We ran DFT-r2SCAN on Zn$_{3}$Cr$_{4}$Mo$_{2}$C$_{3}$ (C2/c) and found that its electronic DOS at the Fermi energy is 0.52 per eV per atom.
When Au$_{4}$Pd$_{3}$Ta (C2/m) is calculated with DFT-r2SCAN, the electronic DOS at the Fermi energy is 0.47 per eV per atom.
We ran DFT-r2SCAN on Fe$_{6}$HfGe$_{6}$ (P6/mmm) and found that its electronic DOS at the Fermi energy is 0.22 per eV per atom.
When Pt$_{2}$IrV (P4/mmm) is calculated with DFT-r2SCAN, the electronic DOS at the Fermi energy is 0.93 per eV per atom.
We ran DFT-r2SCAN on NiLa$_{2}$Si (Amm2) and found that its electronic DOS at the Fermi energy is 0.66 per eV per atom.
We ran DFT-r2SCAN on BaAgZnSn2 (I-4m2) and found that its electronic DOS at the Fermi energy is 0.32 per eV per atom.
We ran DFT-r2SCAN on MgScGe$_{2}$ (P4/mmm) and found that its electronic DOS at the Fermi energy is 0.48 per eV per atom.
When Ga6FeTb4Ge6 (Im-3m) is calculated with DFT-r2SCAN, the electronic DOS at the Fermi energy is 0.32 per eV per atom.
We ran DFT-r2SCAN on GaIrTi (P$\bar{6}$2m) and found that its electronic DOS at the Fermi energy is 0.14 per eV per atom.
We ran DFT-r2SCAN on CaY4Se5 (R-3m) and found that its electronic DOS at the Fermi energy is 0.37 per eV per atom.
We ran DFT-r2SCAN on Ru$_{2}$Sc$_{3}$Y$_{2}$ (C2/m) and found that its electronic DOS at the Fermi energy is 0.94 per eV per atom.
When PaY$_{3}$Na$_{4}$Se$_{8}$ (R$\bar{3}$m) is calculated with r2SCAN+rVV10, the electronic DOS at the Fermi energy is 0.33 per eV per atom.
When NbPd6Zn (P4/mmm) is calculated with DFT-r2SCAN, the electronic DOS at the Fermi energy is 0.37 per eV per atom.
When La3Zn2In3 (Immm) is calculated with DFT-r2SCAN, the electronic DOS at the Fermi energy is 0.47 per eV per atom.
When Ga$_{4}$IrLa (Cmcm) is calculated with DFT-r2SCAN, the electronic DOS at the Fermi energy is 0.31 per eV per atom.
When Y6P2NS3 (C2/m) is calculated with DFT-r2SCAN, the electronic DOS at the Fermi energy is 0.30 per eV per atom.
When GaRu$_{2}$Y$_{6}$ (Immm) is calculated with DFT-r2SCAN, the electronic DOS at the Fermi energy is 0.87 per eV per atom.
When Eu4Re6O19 (I23) is calculated with DFT-r2SCAN, the electronic DOS at the Fermi energy is 0.79 per eV per atom.
We ran DFT-r2SCAN on Tm6Zn23 (Fm-3m) and found that its electronic DOS at the Fermi energy is 0.29 per eV per atom.
When TiV6Mn2 (C2/m) is calculated with DFT-r2SCAN, the electronic DOS at the Fermi energy is 0.92 per eV per atom.
When Sc$_{4}$BSe$_{3}$ (Cmmm) is calculated with DFT-r2SCAN, the electronic DOS at the Fermi energy is 0.28 per eV per atom.
We ran DFT-r2SCAN on VPd5Pt6 (Cmmm) and found that its electronic DOS at the Fermi energy is 1.13 per eV per atom.
When AlCr$_{8}$Ta$_{2}$Hf (P3m1) is calculated with DFT-r2SCAN, the electronic DOS at the Fermi energy is 0.62 per eV per atom.
We ran DFT-r2SCAN on TiTaW2 (F-43m) and found that its electronic DOS at the Fermi energy is 1.08 per eV per atom.